{"compound": "Si32C16O48H32 supercell representing OSG (SiCOH) with one CH2 bridge per three oxygen bridges", "system": "one CO molecule, at one cell's bottleneck, in a ring of 12 Si, 3 C and 9 O atoms, centred 1.73 Å from the nearest atom of the undisturbed glass, closest contact C to H 2.29 Å", "method": "PBE0-D3(BJ) on r²SCAN+rVV10 geometries", "remark": "not checked against measurements; the glass is a bond-switching model", "barrier to permeation (highest point of the easiest path through the glass, relative to the free gas) [eV]": 0.16, "barrier to diffusion (highest point of the easiest path through the glass, relative to the lowest site) [eV]": 0.46}
{"compound": "aluminum–silicon co-doped tetragonal ZrO2 (P42/nmc), on 12.5% and 6.25% of cation sites respectively, with 3.12% of O sites vacant as compensation", "system": "relaxed lattice parameters and positions (zero stress), one Zr26Al4Si2O62 SQS, no configurational averaging", "method": "r²SCAN+rVV10", "density [g/cm³]": 5.624, "effective polar phonon frequency [cm-1]": 260}
{"compound": "otherwise H-saturated Ge(001)(2×1)", "system": "reaction SiH2Cl* + H* → SiH2* + HCl(g) (elimination from an adsorbed fragment; the group's Cl leaves with the other site's H) at neighbouring atoms of two dimers in one row (Ge-SiH2Cl and Ge-H), 2.56 nm² supercell", "method": "rev-vdW-DF2//r²SCAN+rVV10", "remark": "not checked against measurements", "activation barrier (from the start of the path) [eV]": 2.28}
{"compound": "RbAu4In6", "space_group": "P-6m2", "system": "geometry optimized at the r²SCAN level", "method": "DFT (PBEsol)", "mean Fermi velocity [×10⁵ m/s]": 9.04}
{"compound": "amorphous InGaO_x (In/Ga = 1/5)", "system": "O atom (bonded to 3 Ga; 2.76 Å from the defect) at an O vacancy (charge 0; the missing O was bonded to 3 Ga; nearest metals Ga at 1.5 Å, Ga at 1.6 Å, Ga at 2.3 Å, In at 3.1 Å and Ga at 3.4 Å)", "method": "r2SCAN meta-GGA", "remark": "such values missed their lab check; a learned potential made the glass", "quadrupole coupling C_Q of ¹⁷O [MHz]": 5.91, "field-gradient asymmetry η": 0.34}
{"compound": "free-standing (100) slab of antipolar orthorhombic (Pbca) ZrO2 with 6 cation layers", "system": "orientation given for a 10.1 × 5.3 × 5.1 Å bulk cell, each surface carrying 1 adsorbed H2O per 27 Å²", "method": "r²SCAN+rVV10", "remark": "not checked against measurements", "surface stress along the cell's 5.08 Å edge (positive if tensile) [N/m]": -2.79, "surface stress perpendicular to the cell's 5.08 Å edge (positive if tensile) [N/m]": 0.42, "magnitude of the shear surface stress along the cell's 5.08 Å edge [N/m]": 0.34}
{"compound": "MoO2Cl2 adsorbed on monolayer WS2 (freestanding)", "system": "molecularly adsorbed at 0.72 per nm²", "method": "r²SCAN+rVV10", "deformation energy of the surface [eV]": 0.00, "deformation energy of the adsorbate [eV]": 0.00, "interaction energy of the deformed adsorbate and surface [eV]": -0.41, "nonlocal dispersion term of the adsorption energy [eV]": -0.30, "zero-point energy change on adsorption [eV]": 0.01, "highest harmonic wavenumber of the adsorbate [cm-1]": 1031}
{"compound": "N vacancy with added F near the interface of pseudomorphic Al0.25Ga0.75N on GaN(0001)", "system": "distance from interface 1 1.6 Å, within GaN, (0001) Ga-face in contact with Al0.25Ga0.75N", "method": "r2SCAN meta-GGA", "remark": "one site in one model; the same calculation in HSE06 missed its lab check", "transition level above valence band of GaN (+2/0) [eV]": 2.09}
{"compound": "CoSi2", "space_group": "Fm-3m", "system": "S on Si's site", "method": "RPBE + defect scattering theory", "remark": "not checked against measurements", "residual resistivity in the dilute limit [μΩ cm per at.%]": 2.87}
{"compound": "aluminum (Al)", "space_group": "Fm-3m", "system": "constant hydrostatic P = 4 GPa, tension ∥ [100], other σij relaxed, σ and ε referenced to the state under P alone", "method": "r2SCAN meta-GGA", "distance between the Al-Al neighbours that the load stretches most (at 12.5% tensile strain) [Å]": 2.926, "distance between the Al-Al neighbours that the load stretches most (at 15% tensile strain) [Å]": 2.959, "distance between the Al-Al neighbours that the load stretches most (at 17.5% tensile strain) [Å]": 2.993}
{"compound": "gaseous LaI3", "system": "name: lanthanum triiodide", "method": "binary-encounter-Bethe (BEB) theory on Hartree-Fock orbitals with an ωB97M-V threshold", "remark": "not checked against measurements; Hartree-Fock's electronic state may differ from DFT's", "electron-impact ionization rate coefficient (Maxwellian electrons, kT = 2 eV) [m³/s]": 1.1e-15, "electron-impact ionization rate coefficient (Maxwellian electrons, kT = 3 eV) [m³/s]": 8.2e-15, "electron-impact ionization rate coefficient (Maxwellian electrons, kT = 5 eV) [m³/s]": 4.6e-14, "electron-impact ionization rate coefficient (Maxwellian electrons, kT = 10 eV) [m³/s]": 1.9e-13}
{"compound": "amorphous SiO2 with 4.1 OH per nm², carrying the product of O-H* + RuCpEt(CO)2 → O-Ru(C5H5)(CO)2* + C2H6", "system": "reaction Ru(C5H5)(CO)2* + H2 → RuH(C5H5)(CO)2* + H* (with that H on an atom that held the fragment, and then RuC7H6O2 leaves to the gas), lateral cell area 1.45 nm², under 10 Pa of gas", "method": "transition-state theory on r²SCAN+rVV10", "remark": "not checked against measurements; an upper limit; one patch of a glass that a learned potential made; the precursor's own reaction is doubtful; the slab has a lower form", "log10 of the net rate per site in s⁻¹, ignoring competing reactions (150 °C)": -9.7, "log10 of the net rate per site in s⁻¹, ignoring competing reactions (250 °C)": -7.1, "log10 of the net rate per site in s⁻¹, ignoring competing reactions (350 °C)": -5.4, "log10 of the net rate per site in s⁻¹, ignoring competing reactions (450 °C)": -4.1}
{"compound": "V2N", "space_group": "P-31m", "system": "W migration by the interstitial mechanism", "method": "PBEsol on r²SCAN geometries", "remark": "not checked against measurements; a lower path may be missing", "migration barrier (within the (001) plane) [eV]": 1.95, "solution energy at the highest saddle (against bulk W) [eV]": 8.33, "migration barrier as a true interstitial, never resting on a host atom's site [eV]": 2.37}
{"compound": "clean RuAl(110)", "system": "surface Ru atom (bonded to 6 Al and 4 Ru, and to Hf and I of the adsorbate; 0.1 Å above the adsorbate-free surface's top heavy atom; one of 2 alike) beside intact adsorbed HfI4, areal coverage of 1.00 per square nanometer", "method": "RPBE ΔSCF on r²SCAN+rVV10 geometries", "remark": "its lab check passed, but had no case like this; partly dissociated, with a bond stretched by over 18%", "core-level Ru 3d5/2 binding-energy shift (relative to the substrate's own line) [eV]": 0.35}
{"compound": "initially clean Ir(111) after adsorption of 3.9 Cl atoms per nm²", "system": "reaction 1/2 Cl2(g) → Cl(surface), 0.76 nm² supercell", "method": "rev-vdW-DF2//r²SCAN+rVV10", "remark": "r2SCAN+rVV10 missed its lab check", "mean reaction energy (from zero up to this coverage) [eV]": -1.71, "mean reaction energy (from 1.3 per nm² up to this coverage) [eV]": -1.67}
{"compound": "OH-terminated amorphous Al2O3 (7.2 OH nm⁻²)", "system": "reaction O-H* + Ru(tmm)(CO)3 → O-Ru(CO)3(tmm·H)* (Ru(tmm)(CO)3 = tricarbonyl(trimethylenemethane)ruthenium) at a full inhibitor layer of acetic acid (bound by AcOH + OH* → C2H3O2* + H2O; 5.4 per nm²), surface cell area 1.11 nm²", "method": "optB88-vdW//r²SCAN+rVV10", "remark": "not checked against measurements; a surface atom is drawn up, over an unknown barrier; from a constrained structure, not a true saddle; one patch of a glass that a learned potential made; the reference layer relaxed to a lower form; the slab has a lower form", "transition-state energy (relative to the separated reactants) [eV]": 3.28, "activation barrier (from the adsorbed state) [eV]": 3.98, "shift of the transition-state energy by the inhibitor (inhibited less uninhibited surface, each at its best site) [eV]": 2.90}
{"compound": "C2H4 adsorbed on TiN(111) with a full monolayer of O at the next N lattice sites and 1/3 ML H bonded to the O", "system": "molecularly adsorbed at 1.08 per nm²", "method": "rev-vdW-DF2", "remark": "not checked against measurements; an idealized termination", "adsorption energy (negative if bound) [eV]": -0.36}
{"compound": "silicon dangling bond backed by one germanium, one oxygen and one silicon atom near the interface of HfO2/SiO2 on Si0.75Ge0.25(001) strained to the silicon lattice", "system": "0.6 Å into the Si0.75Ge0.25 from interface 1, the upper (001) face of Si0.75Ge0.25 against SiO2, total charge +1, reaction: Si-H → bare Si + H in a nearby bond", "method": "HISS", "remark": "one path at one site in one model; the same calculation in HSE06 missed its lab check", "reverse barrier [eV]": 0.91}
{"compound": "the first intermediate in the aqueous cleavage of the Y-O bond of YCl2(H2O)-OY(OH)2(H2O) (a cluster model of Y2O3) by HF2⁻", "system": "3 further explicit waters, etchant at 1 mol/L, a path on which the metal first binds the new group; at this point: with the bond whole and a new group other than water on the metal", "method": "ωB97M-V/SMD//B3LYP-D4", "Y-O Wiberg bond order (bond to the leaving group)": 0.44, "intrinsic atomic orbital charge on the central Y [e]": 1.20, "intrinsic atomic orbital charge on the leaving O [e]": -0.82, "Y-F Wiberg bond order (new bond)": 0.59}
{"compound": "gas-phase S⁺ formation via e⁻ + CaS → Ca + S⁺ + 2e⁻", "method": "r²SCAN-D4//ωB97X-D3(BJ)", "remark": "not checked against measurements", "thermochemical threshold energy at 0 K [eV]": 14.32}
{"compound": "CHCHCHCHCH* dissociation to CHCHCCHCH* + H* at the (111) surface of nickel", "method": "harmonic transition-state theory on rev-vdW-DF2", "remark": "this method missed its lab check on barriers", "log10 of the forward rate constant in s⁻¹ (200 °C)": 10.6, "log10 of the forward rate constant in s⁻¹ (300 °C)": 11.0, "log10 of the forward rate constant in s⁻¹ (400 °C)": 11.4, "log10 of the backward rate constant in s⁻¹ (300 °C, per site at unit coverages)": 8.4}
{"compound": "gas-phase dissociation AlH(NMe2)⁻ → Al(NMe2) + H⁻", "method": "ωB97M-V//ωB97X-D3(BJ)", "remark": "not checked against measurements", "dissociation energy at 0 K [eV]": 2.00}
{"compound": "4H-silicon carbide", "system": "Ta_i defect, 4H polytype, charge -1, atom: C with 4 Si at 1.86 to 2.03 Å and 1 Ta at 2.37 Å, 2.4 Å from the defect", "method": "r²SCAN ΔSCF", "remark": "such values missed their lab check", "core-level C 1s binding-energy shift (relative to the same site in the perfect crystal) [eV]": -0.10, "core-level C 1s binding-energy shift (relative to the mean over C's sites in the perfect crystal) [eV]": -0.08, "initial-state part of the C 1s shift (relative to the same site in the perfect crystal) [eV]": 0.17, "final-state (screening) part of the C 1s shift (relative to the same site in the perfect crystal) [eV]": -0.27}
{"compound": "gaseous As(OH)2⁺", "system": "singlet, cation of: dihydroxoarsenic", "method": "ωB97X-D3(BJ)", "shortest As-O distance (center to ligand) [Å]": 1.683, "longest As-O distance (center to ligand) [Å]": 1.702, "O-As-O angle [degrees]": 98}
{"compound": "monoclinic ZrO2, space group P21/c, with In on 12.5% and Nb on 12.5% of cation sites", "system": "relaxed lattice parameters and positions (zero stress), one Zr24In4Nb4O64 SQS, no configurational averaging", "method": "DFT (PBEsol)", "remark": "not checked against measurements", "mean optical permittivity": 5.47}
{"compound": "nickel monoaluminide (NiAl)", "space_group": "Pm-3m", "system": "V_Al–Cl complex, Cl adjacent to 8 Ni and 5 Al", "method": "r2SCAN meta-GGA", "Bader charge of Cl [e]": -0.71, "Bader volume of Cl [Å³]": 15.4}
{"compound": "adsorbate-free Si(001)-(2x1)", "system": "band of the Si-Si stretch of Si bonded to two Cl and two Si (mixed with the symmetric Si-Cl stretch of Cl bonded to Si; the higher in wavenumber of 2 such; one mode per cell) at the reacting site after the step SiCl2(g) → SiCl2* (at the two atoms of one dimer (bare Si and bare Si)), 2.4 nm² surface cell", "method": "rev-vdW-DF2", "remark": "the product may have lower forms", "mean length of the stretching bonds [Å]": 2.332}
{"compound": "Nb at the coincidence interface of Mo(001) with TiN(001)", "system": "substituting on the most open Mo site, one solute atom per 0.79 nm², matched at 8:9 surface cells, rotated by 45°, TiN strained by -0.7% and -0.7%", "method": "r2SCAN meta-GGA", "remark": "not checked against measurements; an idealized interface, with no sites tried inside the TiN", "segregation energy from a substitutional site in bulk Mo (negative if bound) [eV]": -0.58}
{"compound": "low-density amorphous InGaZnO4 (4.75 g/cm³)", "system": "O atom (bonded to 1 In, 1 Ga and 1 Zn at 1.80 to 2.07 Å), pristine, quenched model 3", "method": "LAK on r²SCAN geometries", "remark": "such values missed their lab check; a learned potential made the glass", "quadrupole coupling C_Q of ¹⁷O [MHz]": 5.20}
{"compound": "amorphous HfO2 between Pt(111) electrodes", "system": "Hf atom (bonded to 6 O at 2.04 to 2.16 Å; 2.9 Å into the amorphous HfO2 from the electrode's outer plane) in a stack", "method": "r²SCAN ΔSCF", "remark": "atoms' shifts narrowly missed their lab check; one small model of the interface; the stack has a lower, rebuilt form; the shift's zero is unsure by a few tenths of an eV; the frozen core made Hf's shifts 21% too large in test molecules", "core-level Hf 4f binding-energy shift (relative to the mean line 3 to 5.5 Å from the metal in the amorphous HfO2) [eV]": -0.62}
{"compound": "transformation of surface-bound Hf(NH)I2 into surface-bound Hf(HI)NI on the hafnium/nitrogen-terminated (100) face of HfN", "method": "optB88-vdW//rev-vdW-DF2", "remark": "this method puts whole depositions too far uphill; the program warned about an electronic state", "reaction energy (each species adsorbed separately) [eV]": 2.63}
{"compound": "a-Si3N4 surface bearing 4.3 NH2 groups and 4.3 NH groups per nm²", "system": "MoCl5 adsorbed on a full inhibitor layer of butanoic acid (bound by nPrCOOH + NH2* → C4H7O2* + NH3; 4.3 per nm²), less one molecule per cell,, surface cell area 1.16 nm²", "method": "transition-state theory on rev-vdW-DF2//r²SCAN+rVV10", "remark": "not checked against measurements; one patch of a glass that a learned potential made; the slab has a lower form; with estimated vibrations", "Arrhenius activation energy of molecular desorption (400 °C) [eV]": 0.79, "log10 of the rate constant of molecular desorption in s⁻¹ (250 °C)": 11.4, "log10 of the rate constant of molecular desorption in s⁻¹ (400 °C)": 13.1}